Cd4AsPCl2 [Pm, No. 6], Pm order with 46% unlike pairs by PBE+D3(BJ) → theoretical band gap 0.0 eV
indium monoiodide, atomically thin sheet, +0.5% uniaxial strain in its plane, at right angles to a shortest lattice vector by DFT-PBE (remark: without LO-TO splitting) → top zone-centre optical mode 101 cm-1
Fe4Ni3 [Immm], -1.2% biaxial strain in the (001) plane by SevenNet-l3i5 (machine-learned potential) → V/N 11 Å³/atom
nickel monoxide, atomically thin sheet by DFT-PBE → density of states within about 0.4 eV of the Fermi energy 0.900 states/eV per atom, spin polarization around the Fermi energy -48.35 %, maximum spin magnetic moment on a single atom 0.871 μB